Computed values

[ωB97X-D3(BJ)] the reactant complex of the gas-phase protolysis Ta((CH3)3CN)(N(CH3)2)3 + (CH3)3CNH2 → Ta((CH3)3CNH)((CH3)3CN)(N(CH3)2)2 + HN(CH3)2, singlet: Ta-N distance (bond that the reaction breaks) = 2.03 Å, Ta-N Mayer bond order (bond that the reaction breaks) = 1.03, H-N distance (bond that the reaction breaks) = 1.02 Å, H-N Mayer bond order (bond that the reaction breaks) = 0.94, Ta-N distance (bond that the reaction forms) = 2.46 Å, Ta-N Mayer bond order (bond that the reaction forms) = 0.29
[ωB97X-D3(BJ)] Ta(CH3O)5 + N2H4 → Ta(NH2NH)(CH3O)4 + CH3OH (gas-phase protonolysis): Ta-N distance (new bond in the first product) = 2.01 Å, Ta-N Mayer bond order (new bond in the first product) = 1.37, Hirshfeld charge on the Ta in the first product = 0.79 e, H-O distance (new bond in the second product) = 0.96 Å, H-O Mayer bond order (new bond in the second product) = 0.98